Calculated properties

Compound & Case & Method & Remark & Energy difference from the wurtzite phase, E − E_wurtzite [meV per formula unit] \\
\hline
layered hexagonal (held flat) AlN with Sc on 41.7% of the cation sites, with the dopants confined to every second basal plane & stress-free, Al28Sc20N48 cell & r²SCAN+rVV10 & not checked against measurements & 78.5 \\
zinc-blende GaN co-doped with 4.17% Be on the cation sublattice and 4.17% O on the anion sublattice & unstressed, disorder represented by a single Ga₄₆Be₂N₄₆O₂ quasirandom cell & DFT (LDA) & not checked against measurements & 11.0 \\
layered hexagonal phase of GaN with a lutetium cation fraction of 25%, constrained to stay flat & unstressed, disorder represented by a single Ga₃₆Lu₁₂N₄₈ quasirandom cell & r²SCAN+rVV10 & not checked against measurements & 297.6 \\
rock salt GaN with Sc on 41.7% of the cation sites & stress-free, one quasi-random Ga28Sc20N48 cell & r²SCAN+rVV10 & this method missed its lab check & 235.5 \\
zinc blende ZnO with Mg on 50% of the cation sites & stress-free, one quasi-random Zn24Mg24O48 cell & DFT (PBEsol) & not checked against measurements & 32.1 \\
layered hexagonal phase of Al₀.₈₃Sc₀.₁₇N with an yttrium cation fraction of 12.5%, constrained to stay flat & unstressed, disorder represented by a single Al₃₄Sc₈Y₆N₄₈ quasirandom cell & DFT (PBEsol) & not checked against measurements & 102.3 \\
rock salt AlN with B on 8.33% of the cation sites & stress-free, one quasi-random Al44B4N48 cell & HSE06 on r²SCAN+rVV10 geometries & the same calculation in r2SCAN+rVV10 missed its lab check & 383.4 \\
zinc blende Ga0.75Sc0.25N with In on 16.7% of the cation sites & stress-free, one quasi-random Ga28Sc12In8N48 cell & DFT (PBEsol) & not checked against measurements & 41.5 \\
layered hexagonal (held flat) Al0.83Sc0.17N with Ga on 16.7% of the cation sites & stress-free, one quasi-random Al32Sc8Ga8N48 cell & HSE06 on r²SCAN+rVV10 geometries & not checked against measurements & 203.2 \\
ZB AlN containing 16.7% boron (cation basis) & unstressed, disorder represented by a single Al₄₀B₈N₄₈ quasirandom cell & r²SCAN+rVV10 & not checked against measurements & 40.3 \\
ZB GaN containing 8.33% scandium (cation basis) & unstressed, disorder represented by a single Ga₄₄Sc₄N₄₈ quasirandom cell & DFT (PBEsol) & not checked against measurements & 19.5 \\
B1-phase GaN with Zn occupying 16.7% and Si occupying 16.7% of cation sites & unstressed, disorder represented by a single Ga₃₂Zn₈Si₈N₄₈ quasirandom cell & r²SCAN+rVV10 & this method missed its lab check & 822.9 \\
ZB Al₀.₆₇Sc₀.₃₃N containing 16.7% lanthanum (cation basis) & unstressed, disorder represented by a single Al₂₄Sc₁₆La₈N₄₈ quasirandom cell & DFT (PBEsol) & not checked against measurements & 115.4 \\
GaN with dual cation substitution by Mg (16.7%) and Ti (16.7%) in the layered-hexagonal (h-BN-type) phase, layers held planar & unstressed, disorder represented by a single Ga₃₂Mg₈Ti₈N₄₈ quasirandom cell & DFT (LDA) & not checked against measurements & 233.0 \\
layered hexagonal (held flat) GaN with Hf on 6.25% of the cation sites and compensating vacancies on 2.08% of the cation sites & stress-free, one quasi-random Ga44Hf3N48 cell & HSE06 on r²SCAN+rVV10 geometries & not checked against measurements & 382.2 \\
rock salt GaN with Er on 8.33% of the cation sites & stress-free, one quasi-random Ga44Er4N48 cell & r²SCAN+rVV10 & this method missed its lab check & 750.0 \\
Ca/Ti co-doped zinc-blende GaN (4.17% Ca and 4.17% Ti, as fractions of cation sites) & unstressed, disorder represented by a single Ga₄₄Ca₂Ti₂N₄₈ quasirandom cell & DFT (LDA) & not checked against measurements & 27.7 \\
vacancy-compensated Zn-substituted B1-Al₀.₆₇Sc₀.₃₃N (dopant cation fraction 18.8%, 6.25% of N sites empty) & unstressed, disorder represented by a single Al₂₃Sc₁₆Zn₉N₄₅ quasirandom cell & DFT (PBEsol) & the same calculation in r2SCAN+rVV10 missed its lab check & 1.9 \\
Ca/V co-doped zinc-blende AlN (16.7% Ca and 8.33% V, as fractions of cation sites) & unstressed, disorder represented by a single Al₃₆Ca₈V₄N₄₈ quasirandom cell & r²SCAN+rVV10 & not checked against measurements; a structure has almost no gap, so the k-mesh may be too coarse & 110.1 \\
rs-Al₀.₈₃Sc₀.₁₇N with 4.17 cation% Lu & unstressed, disorder represented by a single Al₃₈Sc₈Lu₂N₄₈ quasirandom cell & r²SCAN+rVV10 & this method missed its lab check & 224.1 \\
Al₀.₇₅Sc₀.₂₅N in the zinc blende structure with magnesium occupying 6.25% of the cation sites and compensating vacancies at 2.08% of the nitrogen sites & unstressed, disorder represented by a single Al₃₃Sc₁₂Mg₃N₄₇ quasirandom cell & r²SCAN+rVV10 & not checked against measurements & 122.9 \\
AlN with dual cation substitution by Mg (12.5%) and Hf (12.5%) in the layered-hexagonal (h-BN-type) phase, layers held planar & unstressed, disorder represented by a single Al₃₆Mg₆Hf₆N₄₈ quasirandom cell & DFT (LDA) & not checked against measurements & 74.6 \\
Ti-substituted Zn₀.₆₇Mg₀.₃₃O in the rocksalt structure (cation-site occupancy: 2.08% Ti, 2.08% compensating vacancies) & unstressed, disorder represented by a single Zn₃₀Mg₁₆TiO₄₈ quasirandom cell & DFT (r2SCAN) & the same calculation in r2SCAN+rVV10 missed its lab check & 28.9 \\
AlN with dual cation substitution by Mg (25%) and Si (25%) in the layered-hexagonal (h-BN-type) phase, layers held planar & unstressed, disorder represented by a single Al₂₄Mg₁₂Si₁₂N₄₈ quasirandom cell & DFT (PBEsol) & not checked against measurements & 227.5 \\